r2SCAN+U predicts that Ni2V4O9 (No. 9) has a shear modulus of 89 GPa and a Young's modulus of 234 GPa.
r2SCAN+U predicts that V12O29 (No. 12) has a shear modulus of 43 GPa and a Young's modulus of 111 GPa.
r2SCAN meta-GGA predicts that Sc5MgIn3 (P63/mcm) has a shear modulus of 46 GPa and a Young's modulus of 113 GPa.
r2SCAN meta-GGA predicts that Ca3Rh7B2 (No. 166) has a shear modulus of 57 GPa and a Young's modulus of 151 GPa.
r2SCAN+rVV10 predicts that CaHg2Cd (Fm-3m) has a shear modulus of 15 GPa and a Young's modulus of 40 GPa.
r2SCAN meta-GGA predicts that ScNi2Si3 (No. 139) has a shear modulus of 84 GPa and a Young's modulus of 212 GPa.
r2SCAN+rVV10 predicts that CsDyBeTe3 (No. 63) has a shear modulus of 14 GPa and a Young's modulus of 35 GPa.
r2SCAN meta-GGA predicts that Cu2GeTeS2 (No. 44) has a shear modulus of 33 GPa and a Young's modulus of 86 GPa.
r2SCAN meta-GGA predicts that Sc4SnS2 (No. 166) has a shear modulus of 42 GPa and a Young's modulus of 107 GPa.
r2SCAN+rVV10 gives Pb3SnTe4 (R-3m) a shear modulus of 28 GPa and a Young's modulus of 71 GPa.
r2SCAN+D4 gives SeF4 (P212121) a shear modulus of 4 GPa and a Young's modulus of 10 GPa.
r2SCAN meta-GGA gives HfTiN (No. 31) a shear modulus of 115 GPa and a Young's modulus of 290 GPa.
r2SCAN+rVV10 predicts that ordered Mg0.5Cd0.5Br2 (No. 166) has a shear modulus of 11 GPa and a Young's modulus of 28 GPa.
r2SCAN+rVV10 predicts that Ga2V4O9 (No. 165) has a shear modulus of 96 GPa and a Young's modulus of 253 GPa.
r2SCAN meta-GGA predicts that Sr2OsH6 (Fm-3m) has a shear modulus of 34 GPa and a Young's modulus of 85 GPa.
r2SCAN+rVV10 predicts that rhombohedral LaAlO3 (R-3c) has a shear modulus of 113 GPa and a Young's modulus of 287 GPa.
r2SCAN meta-GGA gives CaGd2Te4 (No. 10) a shear modulus of 22 GPa and a Young's modulus of 55 GPa.
r2SCAN meta-GGA gives ErV4Al8 (No. 139) a shear modulus of 71 GPa and a Young's modulus of 172 GPa.
r2SCAN meta-GGA predicts that Nb5In (Cmmm) has a shear modulus of 58 GPa and a Young's modulus of 155 GPa.
r2SCAN meta-GGA predicts that NbIrSi (Pnma) has a shear modulus of 134 GPa and a Young's modulus of 344 GPa.
r2SCAN+rVV10 predicts that Cs2HgAsI6 (No. 225) has a shear modulus of 7 GPa and a Young's modulus of 20 GPa.
r2SCAN meta-GGA gives SrGa2O4 (No. 62) a shear modulus of 89 GPa and a Young's modulus of 228 GPa.
r2SCAN meta-GGA predicts that CuAu-ordered CuInS2 (P-4m2) has a shear modulus of 27 GPa and a Young's modulus of 73 GPa.
r2SCAN+rVV10 gives Ag3Pb2Cl7 (Cm) a shear modulus of 11 GPa and a Young's modulus of 31 GPa.
r2SCAN+rVV10 predicts that luzonite-type In0.25Ga0.75P (No. 215) has a shear modulus of 49 GPa and a Young's modulus of 124 GPa.
r2SCAN+rVV10 predicts that tetragonal AgGaS2 has a shear modulus of 18 GPa and a Young's modulus of 50 GPa. In the lab, it shows a shear modulus of 19 GPa and a Young's modulus of 52 GPa.
r2SCAN meta-GGA gives Ba3Tm4O9 (No. 146) a shear modulus of 57 GPa and a Young's modulus of 148 GPa.
r2SCAN meta-GGA predicts that ZnAlSbTe (No. 25) has a shear modulus of 28 GPa and a Young's modulus of 71 GPa.
r2SCAN meta-GGA predicts that SrSi2O5 (Cmce) has a shear modulus of 83 GPa and a Young's modulus of 207 GPa.
r2SCAN meta-GGA predicts that Ti2WGa (No. 225) has a shear modulus of 66 GPa and a Young's modulus of 176 GPa.
r2SCAN meta-GGA predicts that Ti3Cu2 (No. 129) has a shear modulus of 57 GPa and a Young's modulus of 151 GPa.
r2SCAN meta-GGA predicts that RbCu2TaSe4 (Ama2) has a shear modulus of 11 GPa and a Young's modulus of 28 GPa.